{"compound": "YScS", "space_group": "P3m1", "method": "DFT (r2SCAN)", "Y 4d projected DOS at the Fermi level (states/eV per Y atom)": 0.61, "Sc 3d projected DOS at the Fermi level (states/eV per Sc atom)": 0.73, "S 3p projected DOS at the Fermi level (states/eV per S atom)": 0.048}